First-principles data

[PBEsol ΔSCF on r2SCAN+rVV10 geometries] InGaZnO4 (amorphous, bare surface), Co atom (bonded to 7 C, and to Ga of the surface) of intact adsorbed CoCp(CO)2, adsorbate coverage of 0.86 per nm² (remark: its lab check passed, but had no case like this; one small patch, and a learned potential made the glass; its calibration, in a metal, may not carry over; a bond of the surface opens; less sure for a transition metal in a compound): Co 2p3/2 XPS binding energy referred to the vacuum level of the surface before adsorption and calibrated to a single measured peak = 786.28 eV
[HSE06 ΔSCF on r2SCAN geometries] wurtzite GaN, P substituting for N neighboring F substituting for N (P_N–F_N), charge 0, atom: F with 3 Ga at 1.91 to 2.46 Å, part of the defect (remark: such values missed their lab check, which had only other elements): ΔEB(F 1s) relative to F_N (q = +2) = -1.85 eV
[transition-state theory on ωB97M-V//r2SCAN+rVV10] bare β-Si3N4(0001), reaction HfCl3* → HfCl2* + Cl* (further dissociation; following HfCl4 → HfCl3* + Cl*; the grafted Hf is bonded to three N of the surface), 1.50 nm² cell (remark: not checked against measurements): log10 of the rate coefficient for crossing the barrier, in s⁻¹, at 100 °C = 3.4, log10 of the rate coefficient for crossing the barrier, in s⁻¹, at 200 °C = 5.4, log10 of the rate coefficient for crossing the barrier, in s⁻¹, at 300 °C = 6.6, log10 of the rate coefficient for crossing the barrier, in s⁻¹, at 400 °C = 7.5
[ωB97M-V/C-PCM//B3LYP-D4] splitting of [BF3-OH]⁻ at its B-O bond by HF with water as the solvent, extra explicit H2O: 3, etchant: 1 mol/L, pathway: direct, no adduct (remark: this method missed its lab check): reactant-complex free energy at 25 °C, referenced to the free reactants = 9.4 kJ mol⁻¹, activation free energy with respect to the isolated reactants at 25 °C (B–F formation with B–O scission) = 113.8 kJ mol⁻¹, free energy of the product complex with respect to the isolated reactants at 25 °C = -8.6 kJ mol⁻¹
[RPBE on r2SCAN geometries] TiSi2 (Fddd), Al migration by the vacancy mechanism, on Si's site, paired with a vacancy of Si, axes a < b < c, rich limits set by the pure elements or spontaneous vacancies, ignoring other compounds (remark: the same calculation in r2SCAN missed its lab check; diffusion in real samples may be far faster): Q with thermal equilibrium vacancies (Ti-rich limit) = 2.22 eV, Q with thermal equilibrium vacancies (Si-rich limit) = 2.99 eV
[HSE06 on r2SCAN geometries] amorphous indium zinc oxide with an atomic In:Zn ratio of 5:1, In atom (neighbours O at 2.08, 2.16, 2.18, 2.19 and 2.33 Å; nearest metal Zn at 3.12 Å; 2.14 Å from the defect) at an O vacancy (charge +1; the missing O was bonded to 3 In; nearest metals In at 1.9 Å, In at 2.0 Å, In at 2.1 Å, In at 3.5 Å and In at 3.8 Å) (remark: not checked against measurements; a learned potential made the glass; it may ionize in a larger cell; this method's Ga and In couplings were 30 to 70% too small in two measured radicals; the isotropic part lacks core polarization; this form is never the stable one in HSE06): isotropic hyperfine parameter a for In-115 = 595 MHz, principal ¹¹⁵In hyperfine coupling constant of least magnitude = 577 MHz, A_mid(¹¹⁵In) (hyperfine principal value of intermediate magnitude) = 578 MHz, largest-magnitude principal value of the ¹¹⁵In hyperfine tensor = 631 MHz
[LDA] perovskite LaLuO3, (001) film at +3% biaxial strain, space group P21/m (remark: not checked against measurements): total-energy difference (strained minus stress-free cell) = 105.3 meV per formula unit, average in-plane stress (tensile positive) = 7.8 GPa
[r2SCAN] Si substituting for Al at the coincidence interface of RuAl(110) with Ti-terminated TiN(111), substituting for Al 1.5 Å from the interface plane, one solute atom per 1.64 nm², matched at 13:21 surface cells, rotated by 11.3°, TiN strained by 1.7% and -1.2% (remark: not checked against measurements; an idealized interface, with no sites tried inside the TiN): solute segregation energy, referenced to a substitutional site in bulk RuAl (negative values favour segregation) = -0.27 eV
[CCSD(T)//ωB97X-D3(BJ)] gas-phase ion-pair formation e⁻ + GaH2Ph → GaHPh⁺ + H⁻ + e⁻ (remark: not checked against measurements): Eth (thermochemical, 0 K) = 9.06 eV
[r2SCAN+rVV10] amorphous SiO2 network, one CH4 molecule, at one supercell's bottleneck, ringed by 9 Si and 9 O atoms and centred 2.05 Å from the nearest atom of the empty host, with a closest H–O contact of 1.96 Å (remark: not checked against measurements; a learned potential made the glass): Ea for permeation (highest transition state on the easiest route through the glass vs. the free gas) = 1.51 eV, migration barrier from the lowest-energy site to the highest saddle point on the most favorable path through the glass = 1.89 eV, zero-point contribution to the permeation barrier = 0.13 eV
[RPBE//rev-vdW-DF2] detachment of C2H5 from surface-bound Ru(C2H5), with both C2H5 and Ru staying adsorbed, on Ru(10-11) (remark: an earlier saddle may be higher): activation barrier relative to the adsorbed reactant = 0.85 eV
[rev-vdW-DF2] HfCp(NMe2)3 adsorbed on bare Co(0001), molecular adsorption, coverage 0.68 nm⁻² (remark: the same calculation in r2SCAN+rVV10 missed its lab check; the program warned about an electronic state): energy of adsorption, negative when adsorption is favorable = -1.79 eV
[transition-state theory on RPBE//r2SCAN+rVV10] adsorbate-free Si(001)-(2×1) with one Ge atom immediately below the reaction site, reaction Si2H6(g) → Si2H5* + H* (dissociative adsorption) at the two atoms of one dimer (bare Si and bare Si), 2.36 nm² simulation cell (remark: r2SCAN+rVV10 missed its lab check on barriers): log10 of the number of barrier crossings per second per free site from the gas at 1 Torr, 400 °C = -1.6, log10 of the number of barrier crossings per second per free site from the gas at 1 Torr, 600 °C = -1.0, log10 of the number of barrier crossings per second per free site from the gas at 1 Torr, 800 °C = -0.5, log10 of the number of barrier crossings per second per free site from the gas at 1 Torr, 1000 °C = -0.2
[r2SCAN+rVV10] a free-standing (101) film of 6 cation layers cut from rutile (P42/mnm) GeO2, 2×1 cell, with 2 H2O taken up on each face per 46 Å² cell (remark: not checked against measurements): surface stress component parallel to the 8.81 Å lattice vector (positive = tensile) = 1.25 N/m, surface stress perpendicular to the 8.81 Å cell edge (tensile positive) = 1.57 N/m, surface shear stress magnitude along the 8.81 Å cell vector = 0.01 N/m
[transition-state theory on HSE06-D3(BJ)//r2SCAN+rVV10] amorphous Al2O3 with 7.2 OH per nm², reaction W(CO)6 → W(CO)5* + CO at a full inhibitor layer of (dimethylamino)trimethylsilane (bound by SiMe3(NMe2) + H* → SiC3H9* + C2H7N; 2.7 per nm²), less one molecule per cell,, 1.11 nm² cell, gas at 10 Pa (remark: not checked against measurements; one patch of a glass that a learned potential made; the slab has a lower form; with estimated vibrations): log10 of the net rate per site in s⁻¹ at 150 °C, ignoring competing reactions = -11.5, log10 of the net rate per site in s⁻¹ at 250 °C, ignoring competing reactions = -9.6, log10 of the net rate per site in s⁻¹ at 350 °C, ignoring competing reactions = -8.3
[ωB97M-V//r2SCAN+rVV10] adsorbate-free InP(001) in the 2×4 mixed-dimer structure, reaction SiH4(g) → SiH3* + H* (dissociative adsorption; SiH3 goes to the P atom and H to the In atom) at the two atoms of one dimer (bare In and bare P), 2.77 nm² simulation cell (remark: not checked against measurements): E_ads before reaction (negative = bound) = -0.23 eV, energy of reaction, from isolated reactants to product = -0.76 eV
[B2GP-PLYP-D3(BJ)//ωB97X-D3(BJ)] gas-phase dissociation ZrCl3(NHMe) → ZrCl2(NHMe) + Cl (remark: not checked against measurements): bond dissociation energy at 0 K = 5.05 eV
[LDA + Landauer transport] Co at the Σ11 (113)[1-10] symmetric tilt grain boundary in fcc Rh, substituting for Rh, 2.78 solute atoms per nm² (remark: the same calculation in r2SCAN missed its lab check on pure metals' clean boundaries; what a magnetic solute adds depends strongly on the functional; may not be converged): additional specific resistance due to the solute = 0.043 fΩ m², areal resistance = 0.243 fΩ m², average reflection probability R = 36.4 %, Landauer conductance per unit cross-sectional area = 1.495 ×10¹⁵ S/m²
[LAK on r2SCAN geometries] amorphous multicomponent oxide with In, Ga and Zn cations in a mole ratio of 1:3:2, O atom (bonded to 2 Ga and 2 Zn; 2.48 Å from the defect) (the higher in coupling of 2 such) at an O vacancy holding two H (charge 0; as two H on metals; the missing O was bonded to 1 Ga and 3 Zn; nearest metals Ga at 1.8 Å, Zn at 2.0 Å, Zn at 2.2 Å, Zn at 2.2 Å and Ga at 3.0 Å) (remark: such values missed their lab check; a learned potential made the glass; the sign means little, as η is near 1): electric quadrupole coupling constant C_Q of the O-17 nucleus = 2.75 MHz
[scalar-relativistic CCSD(T)] two-atom system of uncharged Mo and Cs in free space, lowest-lying state found, central collision (b = 0), energy in the centre-of-mass frame (remark: not checked against measurements): closest-approach distance at 30 eV = 1.565 angstrom, closest-approach distance at 100 eV = 1.260 angstrom, closest-approach distance at 300 eV = 0.983 angstrom, closest-approach distance at 1000 eV = 0.715 angstrom, closest-approach distance at 3000 eV = 0.513 angstrom
[r2SCAN on PBEsol geometries] cubic Cu (Fm-3m), P randomly substituted for Cu, c = 12.0/100 per lattice site: approximate Cu share of the projected DOS at the Fermi level = 89 %, approximate P share of the projected DOS at the Fermi level = 11 %
[LDA on r2SCAN+rVV10 geometries] a free-standing (112) film of 8 cation layers cut from tetragonal (P42/nmc) HfO2, indexed on a 3.6 × 3.6 × 5.2 Å cell, with 1 HF taken up on each face per 36 Å² cell (remark: not checked against measurements; it may have no barrier to the lower form; only metastable): surface formation energy (mean of both faces, relative to the crystal and free HF at 0 K) = 0.58 J m⁻², energy with respect to the bulk monoclinic (P21/c) phase and isolated HF at 0 K = 278.3 meV per cation, total-energy change on adsorption per HF added to the pristine slab (negative if stabilizing) = -3.031 eV
[r2SCAN+rVV10] a free-standing (-111) film of 8 cation layers cut from monoclinic (P21/c) Hf0.5Zr0.5O2, Hf and Zr in alternate planes, with 4 H2O taken up on each face per 44 Å² cell (remark: not checked against measurements): surface stress component parallel to the 6.73 Å lattice vector (positive = tensile) = 1.17 N/m, surface stress perpendicular to the 6.73 Å cell edge (tensile positive) = 1.70 N/m, surface shear stress magnitude along the 6.73 Å cell vector = 0.09 N/m
[optB88-vdW//rev-vdW-DF2] SiF2(a) → SiF(a) + F(a) on the Mo(110) surface with a preadsorbed oxygen density of 10.7 atoms/nm², periodic surface cell of 1.12 square nanometres (remark: not checked against measurements; the layer rearranges into a higher form than its reference, and a lower one may exist; the layer has a lower arrangement that the search missed): energy change of the surface reaction, each species adsorbed on its own = -0.30 eV